With DFT (r2SCAN), we obtain for the (010) surface of monoclinic Cu2GeS3 (Cc) (16.7 Å film) a mean NN distance of 2.235 Å, a vertical distance between the film's topmost and bottommost nuclei of 15.45 Å and a minimum nearest-neighbour distance of 2.174 Å.